Computed values

r2SCAN+rVV10 gives HfB2(0001) (P6/mmm) on ZrB2(0001) (P6/mmm), coincidence cell 4 a work of separation of 9.02 J/m², a shortest distance across of 2.51 Å and a contact potential of -1.37 eV.
r2SCAN+rVV10 predicts that O12Te3W (R-3, rhombohedral) has a shear modulus of 115 GPa and a Young's modulus of 265 GPa.
r²SCAN predicts that B33 HfNi (Cmcm) has a net moment of 0.00 μB per atom.
r2SCAN+rVV10 gives SrF2(111) (Fm-3m) on Pr2O3(0001) (P-3m1), coincidence cell 3 a work of separation of 0.510 J/m², a shortest distance across of 2.35 Å and an interface dipole of -0.630 eV.
As measured, AlNTi2 (211 MAX phase, P63/mmc) has a Young's modulus of 285 GPa. As measured, AlNTi2 (MAX phase, hexagonal, P63/mmc) has a shear modulus of 124 GPa. r²SCAN predicts that AlNTi2 (R-3m, rhombohedral) has a shear modulus of 109 GPa and a Young's modulus of 268 GPa.
r2SCAN+rVV10 gives Fd-3m Lu2Ti2O7(110) on F-43m ZnSe(110) a work of separation of 0.438 J/m², a shortest distance across of 2.00 Å and an interface dipole of -1.43 eV.
HSE06 + SOC gives an AlxGa1−xAs (x = 0.3125)/ZnS0.3125Se0.5Te0.1875 heterostructure, pseudomorphic on GaAs(110) a hole barrier from the first layer into the second of 0.618 eV, a computed first layer's gap of 1.72 eV and a computed second layer's gap of 2.10 eV.
r2SCAN+rVV10 with HSE06 band edges predicts that the Sn(101) (I4_1/amd)/HfSiO4(100) (I4_1/amd) contact (remark: this method failed a lab check: a barrier's change between two metals on one substrate) has an electron barrier of 2.55 eV and a hole barrier of 4.74 eV.
r2SCAN+rVV10 gives Mo3Te4(10-11) (R-3) on Al2O3(01-12) (R-3c) a shortest distance across of 2.44 Å and an interface dipole of 0.163 eV.
r2SCAN+rVV10 with HSE06 band edges gives the PtSe2(0001) (P-3m1)/Li2Se(111) (Fm-3m) contact, coincidence cell 2 (remark: this method failed a lab check: a barrier's change between two metals on one substrate) an electron barrier of 3.24 eV and a hole barrier of 0.433 eV.
r2SCAN+rVV10 with HSE06 band edges gives the NbSb2(001) (C2/m)/AlGaN2(010) (Pmc2_1) [wurtzite (10-10)] contact, coincidence cell 2 (remark: this method failed a lab check: a barrier's change between two metals on one substrate) an electron barrier of 1.60 eV and a hole barrier of 2.79 eV.
r2SCAN+rVV10 predicts that Pt(111) (Fm-3m) on Nb(110) (Im-3m) has a work of separation of 5.57 J/m², a shortest distance across of 2.52 Å and a contact potential of 0.999 eV.
r2SCAN+rVV10 predicts that Mo(110) on top of LiNbO3(11−20) (remark: this method failed a lab check: a work of adhesion's change between two substrates) has a work of separation of 2.19 J/m², a work of adhesion (at most twice the metal's surface energy) of 2.19 J/m² and a contact angle of 111 degrees.
r2SCAN+rVV10 predicts that WN(10-10) (P-6m2) on CaSe(100) (Fm-3m) has a shortest distance across of 3.18 Å and an interface dipole of 1.14 eV.
r²SCAN predicts that GeTi3 (Pm-3m, cubic) has a shear modulus of 59 GPa and a Young's modulus of 153 GPa.
r2SCAN+rVV10 with HSE06 band edges gives I41/amd LuVO4(100) on I41/amd YVO4(100) a valence offset (film less substrate) of 0.112 eV and a conduction offset (film less substrate) of 0.0793 eV.
r2SCAN+rVV10 with HSE06 band edges predicts that the Gd2O3(110) (Ia-3)/ZnTe(110) (F-43m) heterointerface (remark: 4f levels left out) has a valence offset (film less substrate) of -1.42 eV and a conduction offset (film less substrate) of 1.94 eV.
r2SCAN+rVV10 gives K2S(110) (Fm-3m) on Al2O3(01-12) (R-3c) a work of separation of 0.644 J/m², a shortest distance across of 2.40 Å and an interface dipole of -1.90 eV.
r²SCAN predicts that C9Cs (P6/mmm, hexagonal) (remark: the crystal is unstable) has an energy given off on taking up solid Mg of 0.13 eV per Mg atom.
r2SCAN+rVV10 with HSE06 band edges predicts that Pnma NaMgF3(101) on Pm-3m LaAlO3(100) has a valence offset (film less substrate) of -3.52 eV and a conduction offset (film less substrate) of 1.22 eV.
r2SCAN+rVV10 predicts that Co2MnSi(110) (Fm-3m) on CaS(100) (Fm-3m) has a shortest distance across of 2.40 Å and an interface dipole of 2.31 eV.
r²SCAN gives InN3OSn2 (R-3m, rhombohedral) an energy of formation of -0.39 eV per atom.
r2SCAN+rVV10 with HSE06 band edges predicts that the Ru5Si3(010) (Pbam)/SnF4(001) (I4/mmm) contact (remark: this method failed a lab check: a barrier's change between two metals on one substrate) has an electron barrier of 0.0855 eV and a hole barrier of 5.46 eV.
r²SCAN gives Ba2Mn3O2Sb2 (I4/mmm, tetragonal) a strain at the best match to Fe(001) that keeps its symmetry of 6.7 %, a smallest cell that fits Fe(001) within 2% of 74 Å², a strain at the best simple match to Fe(001) that keeps its symmetry of 6.7 % and a strain at the best simple match to Fe(001) of 6.7 %.